Computed values

r2SCAN + SOC run on orthorhombic SrSnOTe (space group No. 62) finished: Seebeck coefficient α at 600 K without doping = 31 μV/K
r2SCAN + SOC run on monoclinic NbSeBr3 (space group No. 13) (remark: The undoped crystal's own electrons and holes change the coefficient by 10 μV/K or more up to 10¹⁹ per cm³ at 900 K, and the second set's often at heavier doping and lower temperature too. Those values hang on the gap, and on giving electrons and holes the same relaxation time. r2SCAN usually makes a gap too narrow. HSE06 gives these bands a gap of 1.68 eV) finished: undoped Seebeck coefficient along the third-best conducting direction at 600 K = 17 μV/K, undoped Seebeck coefficient along the third-best conducting direction at 900 K = 1 μV/K
HSE06 + SOC run on orthorhombic Sr2Bi3 (space group No. 52) finished: Seebeck tensor component S_aa at 300 K without doping = -28 μV/K, undoped thermopower at 300 K with ∇T along b = -6 μV/K
r2SCAN + SOC run on monoclinic Ba2ZnBiAs (space group No. 11) (remark: The undoped crystal's own electrons and holes change the coefficient by 10 μV/K or more up to 10¹⁸ per cm³ at 600 K and up to 10¹⁹ at 900 K, and the second set's often at heavier doping and lower temperature too. Those values hang on the gap, and on giving electrons and holes the same relaxation time. r2SCAN usually makes a gap too narrow. HSE06 gives these bands a gap of 0.57 eV) finished: thermoelectric power of the undoped crystal along its second-best conducting axis at 300 K = -40 μV/K
r2SCAN + SOC run on Ba2Ge (space group Pnma) (remark: The undoped crystal's own electrons and holes change the coefficient by 10 μV/K or more up to 10¹⁸ per cm³ at 300 K, up to 10¹⁹ at 600 K and up to 10²⁰ at 900 K, and the second set's often at heavier doping and lower temperature too. Those values, of which some even have their sign reversed, hang on the gap, and on giving electrons and holes the same relaxation time. r2SCAN usually makes a gap too narrow. HSE06 gives these bands a gap of 0.33 eV) finished: undoped thermopower at 600 K with ∇T along c = -60 μV/K
r2SCAN + SOC run on trigonal WMo3Se4S4 (space group No. 156) (remark: The undoped crystal's own electrons and holes change the coefficient by 10 μV/K or more up to 10¹⁸ per cm³ at 600 K and up to 10¹⁹ at 900 K, and the second set's often at heavier doping and lower temperature too. Those values hang on the gap, and on giving electrons and holes the same relaxation time. r2SCAN usually makes a gap too narrow. HSE06 gives these bands a gap of 0.90 eV) finished: undoped thermopower at 300 K with ∇T along c = 1131 μV/K, undoped thermopower at 600 K with ∇T along c = 725 μV/K, undoped thermopower at 900 K with ∇T along c = 532 μV/K
HSE06 + SOC run on BiAsS3 (space group Pnma) finished: Seebeck tensor component S_aa at 600 K without doping = -379 μV/K, undoped thermopower at 600 K with ∇T along b = -887 μV/K, undoped thermopower at 600 K with ∇T along c = 608 μV/K
HSE06 + SOC run on monoclinic TaS5 (space group No. 11) finished: undoped Seebeck coefficient along the third-best conducting direction at 600 K = 1 μV/K
HSE06 + SOC run on orthorhombic CuRhSnS4 (space group No. 74) finished: Seebeck coefficient α at 900 K without doping = -584 μV/K
HSE06 + SOC run on Ta2NiSe7 (space group C2/m) finished: Seebeck coefficient α at 300 K without doping = -6 μV/K, Seebeck coefficient α at 900 K without doping = -1 μV/K
r2SCAN + SOC run on hexagonal indium monosulfide (InS) (space group No. 187) finished: Seebeck coefficient α at 600 K without doping = -418 μV/K
HSE06 + SOC run on monoclinic FeRuTe4 (space group No. 10) finished: intrinsic Seebeck coefficient along the direction of highest electrical conductivity at 600 K = 339 μV/K, intrinsic Seebeck coefficient along the direction of highest electrical conductivity at 900 K = 278 μV/K, thermoelectric power of the undoped crystal along its second-best conducting axis at 600 K = 146 μV/K, thermoelectric power of the undoped crystal along its second-best conducting axis at 900 K = 9 μV/K, undoped Seebeck coefficient along the third-best conducting direction at 600 K = 250 μV/K, undoped Seebeck coefficient along the third-best conducting direction at 900 K = 226 μV/K
r2SCAN + SOC run on Sr2GaGeN (space group P21/m) (remark: The undoped crystal's own electrons and holes change the coefficient by 10 μV/K or more up to 10¹⁸ per cm³ at 300 K, up to 10¹⁹ at 600 K and up to 10²⁰ at 900 K, and the second set's often at heavier doping and lower temperature too. Those values hang on the gap, and on giving electrons and holes the same relaxation time. r2SCAN usually makes a gap too narrow. HSE06 gives these bands a gap of 0.50 eV) finished: undoped Seebeck coefficient along the third-best conducting direction at 300 K = -20 μV/K
HSE06 + SOC run on orthorhombic K2P3 (space group No. 69) finished: Seebeck tensor component S_aa at 600 K without doping = 396 μV/K, Seebeck tensor component S_aa at 900 K without doping = 298 μV/K, undoped thermopower at 600 K with ∇T along b = 724 μV/K, undoped thermopower at 900 K with ∇T along b = 571 μV/K, undoped thermopower at 600 K with ∇T along c = -915 μV/K, undoped thermopower at 900 K with ∇T along c = -620 μV/K
HSE06 + SOC run on orthorhombic Ag2HgSnSe2S2 (space group No. 42) finished: Seebeck tensor component S_aa at 300 K without doping = -252 μV/K, Seebeck tensor component S_aa at 600 K without doping = -156 μV/K, Seebeck tensor component S_aa at 900 K without doping = -101 μV/K, undoped thermopower at 300 K with ∇T along b = -1021 μV/K, undoped thermopower at 600 K with ∇T along b = -520 μV/K, undoped thermopower at 900 K with ∇T along b = -343 μV/K
HSE06 + SOC run on hexagonal K5AuP2 (space group No. 194) finished: undoped thermopower at 900 K with ∇T along c = -671 μV/K
HSE06 + SOC run on BaAu2SnSe3S (space group P1) finished: Seebeck coefficient α at 600 K without doping = -19 μV/K
HSE06 + SOC run on rhombohedral As2Te2Se (space group No. 166) finished: Seebeck tensor component S_aa at 300 K without doping = -532 μV/K, undoped thermopower at 300 K with ∇T along c = 557 μV/K
HSE06 + SOC run on monoclinic BaSrPdO3 (space group No. 12) finished: intrinsic Seebeck coefficient along the direction of highest electrical conductivity at 900 K = -807 μV/K, thermoelectric power of the undoped crystal along its second-best conducting axis at 900 K = 155 μV/K, undoped Seebeck coefficient along the third-best conducting direction at 900 K = -856 μV/K
r2SCAN + SOC run on rhombohedral Bi6GeTe10 (space group No. 166) (remark: The undoped crystal's own electrons and holes change the coefficient by 10 μV/K or more up to 10¹⁹ per cm³ at 300 K, up to 10²⁰ at 600 K and up to 10²⁰ at 900 K, and the second set's often at heavier doping and lower temperature too. Those values, of which some even have their sign reversed, hang on the gap, and on giving electrons and holes the same relaxation time. r2SCAN usually makes a gap too narrow. HSE06 gives these bands a gap of 0.02 eV) finished: Seebeck coefficient α at 300 K without doping = -11 μV/K, Seebeck coefficient α at 600 K without doping = 3 μV/K
HSE06 + SOC run on hexagonal aluminum monoselenide (AlSe) (space group No. 194) finished: undoped thermopower at 900 K with ∇T along c = 479 μV/K
HSE06 + SOC run on rhombohedral Ba2ZrTiS6 (space group No. 166) finished: Seebeck tensor component S_aa at 300 K without doping = -274 μV/K, undoped thermopower at 300 K with ∇T along c = -815 μV/K
HSE06 + SOC run on orthorhombic CuGeIrS4 (space group No. 74) finished: Seebeck tensor component S_aa at 900 K without doping = -595 μV/K, undoped thermopower at 900 K with ∇T along b = -55 μV/K, undoped thermopower at 900 K with ∇T along c = -552 μV/K
r2SCAN + SOC run on monoclinic Ba3AsN (space group No. 12) finished: undoped Seebeck coefficient along the third-best conducting direction at 600 K = -5 μV/K